Simulation summary

According to rev-vdW-DF2, Rh(PF3) on P-precovered Rh(111) (6.0 P/nm²) (1.01 nm² cell) has a nearest surface P distance from adsorbate Rh of 2.28 angstrom, a nearest-neighbour distance from adsorbate Rh to surface Rh of 2.74 angstrom, an intramolecular Rh–P bond length of the adsorbed species of 2.18 angstrom and an intramolecular F–P bond length of the adsorbed species of 1.58 angstrom.